At the HSE06 level, the (C<sub>O</sub>–Ca<sub>Zr</sub>) defect complex in monoclinic zirconia (P2<sub>1</sub>/c) (remark: the host may rearrange around C_O–Ca_Zr(+2)) shows a metastable ε(3+/2+) − E<sub>v</sub> of 2.28 eV and a metastable E<sub>c</sub> − ε(3+/2+) of 2.93 eV.
At the r²SCAN level, C on O's site next to interstitial Li in monoclinic HfO2 (P21/c) (remark: the host may rearrange around C_O–Li_i(+7); C_O–Li_i(+7) may not be converged) shows a metastable ε(7+/6+) − E<sub>v</sub> of 1.81 eV.